Compound & Space group & System & Method & Remark & Result \\
\hline
AlB$_{2}$ (aluminum diboride) & P6/mmm, #191 & - & r2SCAN+SOC & - & density of states within about 0.4 eV of the Fermi level 0.121 states/eV per atom \\
Pb$_{3}$HfZr$_{2}$O$_{9}$ & P3m1, #156 & Sn$_{\mathrm{Pb}}$ (site 3 of 3), sublattice concentration 1/9 & HSE06 hybrid DFT & - & substitution energy 0.14 eV \\
Ga2Te5 & Cmc21 & sheet, 2 layers & DFT-LDA & doubtful & electron affinity 4.38 eV \\
CaLaCuTe$_{3}$(010) surface & P2$_{1}$/m, #11 & 8.6 Å slab & HSEsol & - & electron affinity 3.19 eV \\